tetragonal La₃O₄At (P4/mmm, #123) was studied in r²SCAN+rVV10, where its median energy of the optical transitions equals 7.508 eV.

Within rMS-RPBEl, rhombohedral NaBrF₂ (R3̄m, #166) (-3.6% isotropic strain within the (0001) plane) is found to have a median energy of the optical transitions of 8.780 eV, an energy relative to the unstrained cell of 6.323 meV/atom and a mean in-plane stress, positive in tension of -1.185 GPa.

tetragonal Tl₂ZnF₄ (I4/mmm, #139) (+2% isotropic strain within the (001) plane) was studied in HSE06+BSE, where its median energy of the optical transitions equals 6.625 eV.

tetragonal GeTiO₃ (P4mm, #99) (keeping the GeZrO₃ lattice) was studied in LAK, where its median energy of the optical transitions equals 6.388 eV.

Within mBJ, Sr3MoO6 (C2/m) (at 20 GPa) is found to have a median energy of the optical transitions of 9.318 eV.

tetragonal Tl₂SnH₅F (I4mm, #107) was studied in DFT-r2SCAN, where its median energy of the optical transitions equals 5.746 eV.

Within HSE06+BSE, hexagonal bismuth trifluoride (BiF₃) (P6₃/mmc, #194) (P = 10 GPa) is found to have a median energy of the optical transitions of 7.471 eV.

triclinic Al₂SSeTe (P1, #1) was studied in TASK, where its median energy of the optical transitions equals 7.181 eV.

Within DFT-PBEsol, orthorhombic silver aluminate (AgAlO₂) (Pna2₁, #33) (-1% isotropic strain within the (001) plane) is found to have a median energy of the optical transitions of 7.204 eV, an energy relative to the unstrained cell of 1.371 meV/atom and a mean in-plane stress, positive in tension of -1.548 GPa.

tetragonal Mg₂Ge₅ZnO₈ (P4mm, #99) (P = 2 GPa) was studied in rev-vdW-DF2, where its median energy of the optical transitions equals 5.042 eV.

Within DFT (LDA), cubic nitrogen (N) (Pa3̄, #205) is found to have a median energy of the optical transitions of 10.74 eV.

orthorhombic SrBF₅ (Pmn2₁, #31) was studied in DFT-r2SCAN, where its median energy of the optical transitions equals 18.40 eV.

Within DFT-PBEsol, tetragonal CsCuC₂ (P4/mmm, #123) (keeping the RbCuC₂ lattice) is found to have a median energy of the optical transitions of 4.238 eV.

Within TM, trigonal Al₂B₆N₅P₃ (P3m1, #156) (uniaxial strain ε = +2% along [11̄00]) is found to have a median energy of the optical transitions of 6.989 eV.

Within DFT-r2SCAN, monoclinic LaBiO₂Te (P2₁/m, #11) is found to have a median energy of the optical transitions of 4.516 eV.

Within HSE06+BSE, cubic LiNbCoAl (F4̄3m, #216) (uniaxial strain ε = -2.4% along [110]) is found to have a median energy of the optical transitions of 2.608 eV.

CBrN (I4mm) (at 2 GPa) was studied in DFT-r2SCAN, where its median energy of the optical transitions equals 8.562 eV.

trigonal KNaZnCdSbP (P3m1, #156) was studied in DFT-PBEsol, where its median energy of the optical transitions equals 2.882 eV.

hexagonal zinc sulfide (ZnS) (P6₃/mmc, #194) was studied in DFT-r2SCAN, where its median energy of the optical transitions equals 6.505 eV.

SrPbZn2O2S2 (P3m1) (+1.2% uniaxial strain along [11-20]) was studied in rev-vdW-DF2, where its median energy of the optical transitions equals 5.422 eV, its energy relative to the unstrained cell equals 0.630 meV/atom and its uniaxial stress, positive in tension equals 0.926 GPa.

Within mBJ, monoclinic Ca₄HfPtO₈ (P2/m, #10) is found to have a median energy of the optical transitions of 9.266 eV.

orthorhombic MgAg₂GeSe₄ (Fmm2, #42) was studied in DFT-r2SCAN, where its median energy of the optical transitions equals 4.753 eV and its energy relative to the I-4 order equals 19.52 meV/atom.

Within DFT-PBEsol, YBiCu2Te4 (P2/m) is found to have a median energy of the optical transitions of 2.731 eV.

trigonal ScAl₆GaN₈ (P3m1, #156) was studied in DFT-PBEsol, where its median energy of the optical transitions equals 7.765 eV.

rhombohedral PtN₂O₂ (R3̄m, #166) (uniaxial strain ε = -1.2% along [11̄00]) was studied in rev-vdW-DF2, where its median energy of the optical transitions equals 4.743 eV, its energy relative to the unstrained cell equals 1.175 meV/atom and its uniaxial stress, positive in tension equals -2.122 GPa.

monoclinic MgBi₂O₆ (C2/m, #12) was studied in DFT-r2SCAN, where its median energy of the optical transitions equals 4.008 eV.

NaLiRaSnSe4 (I-4) (-1.6% biaxial strain in the (001) plane) was studied in DFT-PBEsol, where its median energy of the optical transitions equals 5.013 eV, its energy relative to the unstrained cell equals 3.151 meV/atom and its mean in-plane stress, positive in tension equals -1.099 GPa.

Within DFT-r2SCAN, SrCaSe4 (P4/nbm) (on the lattice of SrCaTe4) is found to have a median energy of the optical transitions of 5.022 eV.

Ni2In-type calcium hydride (P6₃/mmc, #194) (P63/mmc before relaxation) was studied in DFT (LDA), where its median energy of the optical transitions equals 4.845 eV.

MgPb3S3Se (R3m) (+4.5% biaxial strain in the (0001) plane, other dimensions held) was studied in DFT-PBEsol, where its median energy of the optical transitions equals 3.040 eV, its energy relative to the unstrained cell equals 37.16 meV/atom and its mean in-plane stress, positive in tension equals 5.035 GPa.

monoclinic Li₂CuSbS₄ (Pc, #7) (+1% isotropic strain within the (001) plane) was studied in Hartree-Fock, where its median energy of the optical transitions equals 14.19 eV.

Within DFT (LDA), Mg2HgZnS4 (Cm) is found to have a median energy of the optical transitions of 5.848 eV.